First-principles data

evGW0@PBEsol run on SrInF5 (P-1) finished: calculated VBM–CBM gap = 7.8 eV
r²SCAN+rVV10 run on CsCl-type CoSi (Pm-3m), sheared by +6.75% between the [001] and [110] axes finished: calculated VBM–CBM gap = 0.0 eV
GW (G₀W₀@r²SCAN) run on C2BiO3 (C2/m), (100) plane strained biaxially by -2.4% finished: calculated VBM–CBM gap = 4.0 eV
PBEsol run on chalcopyrite AgAlS2, +2.4% equibiaxial strain in (110), other strain components zero finished: calculated VBM–CBM gap = 1.7 eV; vs experiment: unstrained AgAlS2 (chalcopyrite, I-42d): band gap = 3.13 eV
HSE06 run on K2Te (Fm-3m), uniaxial strain ∥ [001]: +4.5% finished: calculated VBM–CBM gap = 2.8 eV
HSE06 run on ordered In0.25Ga0.25Al0.5P (Cm), (001) plane strained biaxially by -3% finished: calculated VBM–CBM gap = 1.9 eV
HSE06 run on Co2ZnGe (Cmmm) finished: calculated VBM–CBM gap = 0.0 eV
HSE06 run on LiI2 (P-1) finished: calculated VBM–CBM gap = 2.2 eV
HSE06 run on ZnSiN2 (P3m1) finished: calculated VBM–CBM gap = 2.1 eV
B1WC run on BaSiF6 (Fm-3m) finished: calculated VBM–CBM gap = 9.0 eV
HSE06 run on α-SnS (Pnma), -2.25% biaxial strain in the (001) plane finished: calculated VBM–CBM gap = 1.2 eV; vs experiment: unstrained SnS (Pnma): band gap = 1.08 eV (300 K, optical absorption)
rVV10 run on VSeCl (C2/m) finished: calculated VBM–CBM gap = 0.0 eV
HISS+SOC run on Cd4PbS3Te2 (R3m) finished: calculated VBM–CBM gap = 1.0 eV
r2SCAN run on TiAg2 (P6/mmm) finished: calculated VBM–CBM gap = 0.0 eV
OFR2 run on CrMoSi4C6 (P3m1) finished: calculated VBM–CBM gap = 0.0 eV
r²SCAN+D4 run on GaAuBi2 (R3m) finished: calculated VBM–CBM gap = 0.0 eV
DD-r²SCANH run on TiSi3O8 (Cmmm) finished: calculated VBM–CBM gap = 4.4 eV
LDA (VWN) run on LiZrRhSn (F-43m) finished: calculated VBM–CBM gap = 1.3 eV
optB86b-vdW run on AgCuCo2O4 (P-6m2), on the lattice of AgCuFe2O4 finished: calculated VBM–CBM gap = 0.4 eV
DD-r²SCANH run on CaOCl (C2/m) finished: calculated VBM–CBM gap = 7.5 eV
PBEsol run on ordered Mg0.4Cd0.6O (I4/mmm) (remark: doubtful: the gap is so narrow that the bands may be crossed or inverted) finished: calculated VBM–CBM gap = 0.1 eV
LDA run on ordered Ge0.5Si0.5O2 (Cmmm), sheared by +1.5% between the [001] and [100] axes finished: calculated VBM–CBM gap = 3.4 eV
HSE06 run on hexagonal Na3Sb (P63/mmc) finished: calculated VBM–CBM gap = 1.0 eV; vs experiment: band gap = 1.1 eV (hexagonal, n-type photocathode)
OFR2 run on HfNbMo3 (R3m) finished: calculated VBM–CBM gap = 0.0 eV